Calculated properties

[HSE06 hybrid DFT] theta-aluminium oxide [C2/m, No. 12], Hf_Al-V_O complex, lowest formation energy configuration for each q (remark: not checked against measurements): V_rel (q = +1, E_F = VBM) = 7.4 Å³, Ω_rel for q = +1 with E_F at the conduction-band minimum = 14.7 Å³, ∂E^f/∂ε_biax, (001) plane, tensile ε > 0, q = +1, E_F = VBM = -138 meV/%, formation energy strain slope, uniaxial tension ∥ [100], q = +1, E_F − E_VBM = 0 = -36 meV/%
[HSE06 ΔSCF on r2SCAN+rVV10 geometries] bixbyite Y₂O₃ exposing an adsorbate-free (111) plane, Cl atom (bonded to Mo, and to Y of the surface; Cl-Mo 2.67 Å, Cl-surface Y 2.77 Å) of intact adsorbed MoO2Cl2, coverage 0.52 × 10¹⁴ cm⁻² (remark: not checked against measurements; partly dissociated, with a bond stretched by over 18%; at best metastable, as a reacted form is lower): E_B(Cl 2p3/2) − E_B(Cl 2p3/2, Cl bonded to Mo in MoO₂Cl₂ gas) = -3.10 eV
[a collision-limit estimate on ωB97M-V//PBE0-D3(BJ)] gas-phase reaction Y(SiH3)3 → Y(SiH3)2 + SiH3 (remark: not checked against measurements): log₁₀ of the upper-bound high-pressure-limit rate coefficient in s⁻¹ at 200 °C = -9.1, log₁₀ of the upper-bound high-pressure-limit rate coefficient in s⁻¹ at 300 °C = -4.5, log₁₀ of the upper-bound high-pressure-limit rate coefficient in s⁻¹ at 400 °C = -1.2
[TASK] oxygen vacancy near the HfO₂/GaN(0001) interface, 0.8 Å from the Ga-face GaN (0001) interface (interface 1) into the amorphous HfO₂ (remark: one site in one model; a metastable level in HSE06; includes a wider rearrangement of the stack; a lower structure may be missing; the same calculation in HSE06 missed its lab check): +2/+1 CTL relative to the GaN VBM = 1.53 eV
[r2SCAN meta-GGA] Ti substituting for Cu at the coincidence interface of Al-terminated θ-CuAl2(001) with Ti(0001), one solute atom per 1.08 nm², matched at 3:15 surface cells, rotated by 15°, Ti strained by 0.1% and -3.6% (remark: not checked against measurements; an idealized interface, with no sites tried inside the Ti; the partner has distorted; the host has moments that may be an artifact; the interface was relaxed in a higher electronic state; may depend strongly on the coverage; the conductor would break within itself first; the fracture surfaces are metastable): fracture-surface segregation energy of a substitutional solute relative to bulk CuAl₂, solute on the CuAl₂ side (negative if bound) = -0.40 eV
[r2SCAN-D4/SMD//B3LYP-D4 with no outer waters] aqueous conversion of [Cu(C2H2N3)(C2H3N3)(H2O)3]⁺ (square pyramidal, doublet, ligand bound by 2 ring N, protonated at ring N) to [Cu(C2H2N3)(C2H3N3)(H2O)4]⁺ (octahedral, doublet, ligand bound by 2 ring N, protonated at ring N), balanced by liquid water; ligand, in any protonation state: 1,2,4-triazole (remark: not checked against measurements): standard Gibbs free energy change at 25 °C = 7.3 kJ mol⁻¹
[RPBE//rev-vdW-DF2] reaction SiH3CH3* → CH3* + SiH3* on Co/Si-terminated CoSi(100) precovered with 6.8 CH3 per nm², simulation cell of 1.17 nm² in the surface plane (remark: not checked against measurements; the layer rearranges into a higher form than its reference, and a lower one may exist): reaction energy with each species adsorbed separately = 0.74 eV
[r2SCAN+rVV10] bare Ru(0001) surface, band of the skeletal bend at CH bonded to two C and Ru (mixed with the bend of CH bonded to two C and Ru; skeletal bend at Ru bonded to two C and 9 Ru; the higher in wavenumber of 2 such; one mode per cell) at the reacting site after the step C5H5* → C5H4* + H* (earlier: Cp is adsorbed alone), lateral cell size 1.0 nm² (remark: such values missed their lab check in r2SCAN+rVV10; the product may have lower forms): ν̃_harm = 787 cm⁻¹
[r2SCAN ΔSCF on r2SCAN+rVV10 geometries] hydroxylated hexagonal La2O3(0001), with 10.0 OH per nm², Si atom (in Cl5Si2; bonded to 3 Cl and Si, and to O of the surface) of the adsorbed product of the step O-H* + Si2Cl6 → O-Si(SiCl3)Cl2* + HCl (SiCl3 = trichlorosilyl), coverage 0.83 per nm² (remark: its lab check passed, but had no case like this; one of several forms of this termination; the surface is metastable, as it has a lower form; the product may have lower forms; a little less sure, as it converged slowly): Si 2p3/2 core-level binding energy (CLBE, from the surface's pre-adsorption vacuum level, aligned to one measured peak) = 106.10 eV
[HSE06 hybrid DFT] O-vacancy complex with 2 N in place of 2 neighboring O, near the interface between amorphous SiO₂ and the amorphous InGaZnO₄ beneath it, 6.4 Å into the a-InGaZnO₄ from interface 1 (remark: one site in one model; the defect moves or rebonds away from this site): net spin moment, q = +1 = 1 Bohr magnetons, highest Hirshfeld atomic spin density, on N, q = +1 = 0.78 Bohr magnetons
[r2SCAN with half a core hole] amorphous oxide of In and Zn in the atomic ratio 5:1, O atom (neighbours Zn at 2.00 Å (which has 4 O), In at 2.11 Å (5 O), In at 2.19 Å (6 O), In at 2.41 Å (5 O); 3.24 Å from the defect) at an O vacancy (charge 0; the missing O was bonded to 3 In; nearest metals In at 1.7 Å, In at 1.8 Å, In at 2.1 Å, In at 3.5 Å and In at 3.8 Å) (remark: such values missed their lab check; a learned potential made the glass; it may ionize in a larger cell): defect-induced shift of the same atom's O K-edge onset = -0.07 eV, O K-edge absorption centroid shift relative to the same atom without the defect = -0.04 eV
[ωB97M-V//r2SCAN+rVV10] α-AlF₃(011̄2) with an added AlF₃ monomer, reaction Al(en)* + 3 F* → AlF3(en)(g) (en = ethylenediamine) at the added Al atom (originally bonded to 5 F), lateral cell area of 1.92 nm² (remark: not checked against measurements): energy required for desorption of the etch product = 4.18 eV
[r2SCAN meta-GGA] Sc- and W-codoped o-Hf₀.₅Zr₀.₅O₂ (Pca2₁), Sc at 6.25% and W at 3.12% of the cation sublattice, all stresses relaxed to zero, one SQS model Zr₁₅Hf₁₄Sc₂WO₆₄, homogeneous (not domain-wall) switching with polar and spacer layers swapped (remark: the same calculation in r2SCAN+rVV10 missed its lab check; another path to the same state is lower; real films switch at far lower fields): E_c (intrinsic, max. path slope, forward) = 14.3 MV/cm, ideal coercive field from the steepest point of the switching energy profile, backward = 11.1 MV/cm
[HSE06 hybrid DFT] O vacancy with added 2 H near the interface of SiO2 on the polar faces of 4H-SiC, depth 3.1 Å from interface 1 into amorphous SiO₂, 4H-SiC Si face (0001) (remark: one site in one model; not checked against measurements): binding energy (positive if bound) relative to 2 separate atoms of interstitial H 4.1 Å into the amorphous SiO2 (Fermi level at the VBM of 4H-SiC) = 0.62 eV
[HSE06 hybrid DFT] ordered Hf₀.₅Zr₀.₅O₂ [Pc, No. 7], Al_Zr-N_O complex, polar orthorhombic phase, Hf and Zr in alternate (001) planes, charge -1, spin 1/2, on the O site with 1 Hf and 2 Zr at a mean 2.11 Å, about C1 symmetry, nucleus: Zr with 6 O at 2.02 to 2.35 Å and 1 N at 2.25 Å, 2.25 Å from the atom with the most spin: C_Q(⁹¹Zr) = 26.1 MHz, asymmetry parameter η = 0.71, Voronoi spin population of the atom = -0.008 electrons, site-projected net spin of s character (PAW sphere) = -0.003 electrons, d-orbital spin population in the atom's PAW sphere = -0.009 electrons, f component of the site's PAW-sphere spin magnetisation = 0.001 electrons
[RPBE-D3(0) on r2SCAN+rVV10 geometries] one O atom on free-standing graphene with a divacancy whose 4 rim atoms each carry one H, at its deepest site (remark: a lower state that displaces an atom of the sheet isn't counted): total magnetic moment = 1.96 Bohr magnetons
[r2SCAN meta-GGA] diamond cubic silicon [Fd3̄m, No. 227], Zn_Si-Coᵢ complex, net spin moment: 1 μB for charge 0, 2 μB for charge -1 (remark: the spin is unsure; such values missed their lab check): Franck–Condon energy E_FC in final charge state 0, from the ground-state geometry of initial charge state -1 = 0.04 eV, Huang–Rhys factor in charge state 0, starting from the geometry of charge state -1 = 2.3, effective phonon energy ħΩ in charge state 0, along the 0/-1 configuration coordinate = 17 meV, Franck–Condon energy E_FC in final charge state -1, from the ground-state geometry of initial charge state 0 = 0.06 eV, Huang–Rhys factor in charge state -1, starting from the geometry of charge state 0 = 3.1, effective phonon energy ħΩ in charge state -1, along the 0/-1 configuration coordinate = 21 meV
[ωB97X-D3(BJ)] transition state of the gas-phase abstraction Co(EtCp)2 + CH3 → Co(cyclo[C(CHCH3)CHCHCHCH])(EtCp) + CH4, along the triplet reaction coordinate: imaginary-mode wavenumber (magnitude) = 1511 cm⁻¹, net charge of the first reactant fragment from Hirshfeld population analysis = 0.02 e, summed atomic spin populations Σρ_spin of the reactant 1 fragment = 1.43
[r2SCAN+rVV10//rev-vdW-DF2] WOF₃–F bond-breaking step WOF₄* → WOF₃* + F* on Si-terminated t-WSi₂(112) with 4.8 CH₃ nm⁻² preadsorbed, simulation cell of 1.24 nm² in the surface plane (remark: the same calculation in rev-vdW-DF2 missed its lab check on clean surfaces' barriers; the layer rearranges into a higher form than its reference, and a lower one may exist; it binds differently on the clean surface; the clean surface's value is doubtful): ΔE_TS relative to the clean surface (gas-phase reference for both) = 1.83 eV
[optB86b-vdW] bilayer of α-In2Se3-type In2Te3 (fourfold side up) on α-In2Se3-type In2Te3 (fourfold side down) in AbBcA AcBbA stacking, stacking sequence read from the bottom up, capital letters denote anions (remark: not checked against measurements; a layer's own planes slip at some shifts, so it may keep its form only by symmetry; sensitive to the choice of valence shells): vertical distance between the nearest atomic planes of adjacent layers = 4.063 Å
[DD-r2SCAN + one-dimensional multiphonon theory with HSE06 coupling] ferroelectric orthorhombic hafnium dioxide, N_O, oxygen site having 3 hafnium neighbours, mean distance 2.10 Å, excess of spin-up over spin-down worth 1 μB at charge 0 and 0 μB at charge -1, charge -1 relaxed to a metastable form (remark: other routes probably dominate; such values missed their lab check badly, and real capture can be far faster): direct multiphonon hole capture cross-section at room temperature, charge state -1 = 7.8e-19 cm²
[transition-state theory with Eckart tunneling on PW6B95-D3(BJ)//ωB97X-D3(BJ)] Co(PF₃)₄ + H₂ abstraction channel of the gas-phase H + CoH(PF₃)₄ reaction (remark: not checked against measurements; in ωB97M-V at 300 °C it's limited by collisions, so only an upper bound; part of the path wasn't followed, so the barrier may be higher; overstated, as the saddle lies below the reactants): base-10 logarithm of the limiting high-pressure rate constant k_∞ in cm³ molecule⁻¹ s⁻¹ at 100 °C = -8.7, base-10 logarithm of the limiting high-pressure rate constant k_∞ in cm³ molecule⁻¹ s⁻¹ at 200 °C = -8.6, base-10 logarithm of the limiting high-pressure rate constant k_∞ in cm³ molecule⁻¹ s⁻¹ at 300 °C = -8.6, base-10 logarithm of the limiting high-pressure rate constant k_∞ in cm³ molecule⁻¹ s⁻¹ at 400 °C = -8.5
[r2SCAN+rVV10] fully H-covered Ge(111) surface (one terminal H per first-layer Ge), band of the symmetric N-C stretch of CH3 bonded to N (3 modes per cell) at the reacting site after the step Ge-H* + Hf(NMe2)4 → Ge-Hf(NMe2)3* + HNMe2, lateral cell size 1.2 nm² (remark: the product may have lower forms): lower end of the band's harmonic frequency range = 956 cm⁻¹, highest harmonic frequency in the band = 968 cm⁻¹
[PBEsol on rescaled r2SCAN geometries] niobium diboride [P6/mmm, No. 191], one Cl atom captured by the B monovacancy (remark: not checked against measurements; the real crystal is probably full of vacancies, unlike this ideal one; the small cell strains the interstitial, raising its energy): log₁₀ c_v for 50% Cl trapping at 100 °C (c_v in vacancies per host atom) = -47.3, log₁₀ c_v for 50% Cl trapping at 400 °C (c_v in vacancies per host atom) = -26.7, log₁₀ c_v for 50% Cl trapping at 800 °C (c_v in vacancies per host atom) = -17.1
[B2GP-PLYP-D3(BJ)//ωB97X-D3(BJ)] gas-phase dissociation GeH3(hmds) → GeH2(hmds) + H, hmds: bis(trimethylsilyl)amido (remark: not checked against measurements): bond dissociation energy D_0 = 3.40 eV
[vdW-DF2] Ti(NMe2)4 adsorbed on bare θ-TaN(0001), ending in Ta, coverage 1.12 per nm², reacted: split into TiC8H23N4 (on Ta) and H (on Ta), 2 C-H bonds opened and 1 Ti-H bond formed (remark: the same calculation in r2SCAN+rVV10 missed its lab check; the surface is metastable, as it has a lower form; other products may be lower): reactive adsorption energy from the gas (negative if exothermic) = -3.66 eV
[HSE06 hybrid DFT] V_O–F complex near the Si(001)/HfO₂ interface, 1.1 Å into amorphous HfO₂ from interface 1, the upper Si(001) face against HfO₂ (remark: one site in one model; not checked against measurements): binding energy of F referenced to interstitial F (6.0 Å into the amorphous HfO₂), Fermi energy at the VBM of Si, positive = bound = 2.55 eV, F passivation (binding) energy vs. interstitial F at 6.0 Å depth in amorphous HfO₂, E_F − E_V = E_g/2 in Si, positive if bound = 1.42 eV
[RPBE on rescaled r2SCAN geometries] Al2Sc [Fd-3m], free-standing 0.95 nm diameter [110] nanowire, 21 atoms per repeat, as Al14Sc7, 300 K, current along the wire (remark: not checked against measurements): ballistic quantum conductance at ΔE_F = -0.2 eV = 3.10 G₀, ballistic quantum conductance at ΔE_F = -0.1 eV = 3.34 G₀, ballistic quantum conductance at ΔE_F = +0.1 eV = 3.10 G₀, ballistic quantum conductance at ΔE_F = +0.2 eV = 2.77 G₀
[HSE06 hybrid DFT] beta-silicon nitride [P6₃/m, No. 176], Hᵢ-Hᵢ complex, net spin moment: 0 μB for charge +2, 1 μB for charge +1 (remark: one charge is never the lowest (negative U); the pair isn't bound at some charges; from an extrapolated curve; such values missed their lab check): Franck–Condon energy E_FC in final charge state +1, from the ground-state geometry of initial charge state +2 = 2.13 eV
[ωB97M-V/SMD//B3LYP-D4] Si-Si cleavage reaction between F⁻(aq) and the Si(OH)₃-Si(SiH₃)₃ cluster model of silicon, 3 additional explicit H₂O, etchant at 1 mol L⁻¹, associative reaction path (remark: this method missed its lab check): gas-phase electronic component of the free-energy barrier at 25 °C = -133.2 kJ mol⁻¹, solvation part of ΔG_act (continuum model, T = 25 °C) = 90.1 kJ mol⁻¹, ΔZPVE term in ΔG‡ (25 °C) = 18.9 kJ mol⁻¹, thermal enthalpy contribution to ΔG‡ at 25 °C = -6.6 kJ mol⁻¹, entropic component of the activation free energy (−TΔS, 25 °C) = 71.6 kJ mol⁻¹
[DFT (PBEsol)] substitutional Ti on the Ru site at the Σ5(210)[001] symmetric tilt grain boundary of CsCl-type RuAl, solute coverage 0.84 atoms/nm² (remark: not checked against measurements): most-stable-site segregation energy, bulk RuAl same-site reference, negative when bound = -1.91 eV
[binary-encounter-Bethe (BEB) theory on Hartree-Fock orbitals with an ωB97M-V threshold] gaseous ZrH(vinyl)3, name: hydridotrivinylzirconium (remark: not checked against measurements): k_ion (Maxwellian electrons, k_BT = 2 eV) = 7e-16 m³/s, k_ion (Maxwellian electrons, k_BT = 3 eV) = 5.2e-15 m³/s, k_ion (Maxwellian electrons, k_BT = 5 eV) = 3.1e-14 m³/s, k_ion (Maxwellian electrons, k_BT = 10 eV) = 1.5e-13 m³/s